LiOH·3H2O (P1) by r2SCAN+rVV10 → magnetic moment 0.0 μB/atom
Br3GeNa (Cmcm) by r2SCAN+rVV10 → magnetic moment 0.0 μB/atom
Ni2O3 (C2/m) by DFT (r2SCAN) → magnetic moment 0.0 μB/atom
cesium rubidium bismuth fluoride (CsRb2BiF6) (R3) by DFT (PBEsol) → magnetic moment 0.0 μB/atom
AgO5PTc (Pna21) by DFT (r2SCAN) → magnetic moment 0.0 μB/atom
Cs2IO6Y (Fm-3m) by r2SCAN+rVV10 → magnetic moment 0.0 μB/atom
Rb2O (P-6) by DFT (r2SCAN) → magnetic moment 0.0 μB/atom
lanthanum mercury antimonide (La6Hg3Sb8) (C2) by r2SCAN+rVV10 → magnetic moment 0.0 μB/atom
lithium silver cobalt fluoride (LiAgCoF6) (P42nm) by DFT (r2SCAN) → magnetic moment 0.0 μB/atom
aluminum ruthenium oxide (AlRuO4) (C2/m) by DFT (r2SCAN) → magnetic moment 0.0 μB/atom
iron molybdenum fluoride (FeMoF6) (Imma) by r2SCAN+U (remark: the magnetic order is undecided) → magnetic moment 0.2 μB/atom
iridium tantalum telluride (IrTaTe) (F-43m) by DFT (r2SCAN) → magnetic moment 0.0 μB/atom
rocksalt AsLa by DFT (PBE) → magnetic moment 0.0 μB/atom
manganese iron germanide (MnFeGe) (P-3m1) by DFT (PBE) → magnetic moment 0.4 μB/atom
tantalum beryllium boride (Ta2BeB6) (P6mm) by DFT (r2SCAN) → magnetic moment 0.0 μB/atom
CdO3Se (Pnma) by r2SCANh → magnetic moment 0.0 μB/atom
ReNi2Ir (Pmmn) by DFT (r2SCAN) → magnetic moment 0.0 μB/atom
titanium vanadium ruthenium silicide (Ti2VRu4Si) (P4/mmm) by DFT (r2SCAN) → magnetic moment 0.0 μB/atom
rubidium silver hafnium sulfide (Rb2Ag2HfS4) (C222) by r2SCAN+rVV10 → magnetic moment 0.0 μB/atom
stannite-type CuInSe4Zn2 by DFT (r2SCAN) → magnetic moment 0.0 μB/atom
MnIn2SnP4 (I-4) by DFT (r2SCAN) → magnetic moment 0.0 μB/atom
MnTaF8 (Cmmm) by r2SCAN+U+rVV10 (remark: the magnetic order is undecided) → magnetic moment 0.0 μB/atom
Gd2RuH6 (Fm-3m) by DFT (r2SCAN) → magnetic moment 1.7 μB/atom
copper mercury selenide (Cu2HgSe2) (P21/c) by DFT (r2SCAN) → magnetic moment 0.0 μB/atom
Sc2RuHg3 intermetallic (P4/mmm) by DFT (r2SCAN) → magnetic moment 0.0 μB/atom
TiFeRh2 intermetallic (Fm-3m) by DFT (PBE) → magnetic moment 1.0 μB/atom
nickel molybdenum chloride (NiMoCl6) (C2) by r2SCAN+U → magnetic moment 0.0 μB/atom
Cl5Cs2ISb (Cmmm) by HSEsol → magnetic moment 0.0 μB/atom
strontium platinum bismuth hydride (SrPtBiH) (P3m1) by DFT (PBE) → magnetic moment 0.0 μB/atom
barium manganese oxide (Ba3MnO4) (Fm-3m) by DFT (r2SCAN) → magnetic moment 0.1 μB/atom
palladium tin telluride (PdSnTe) (Pca21) by r2SCAN+rVV10 → magnetic moment 0.0 μB/atom
Co2NiPdN (P4/mmm) by DFT (PBE) → magnetic moment 0.8 μB/atom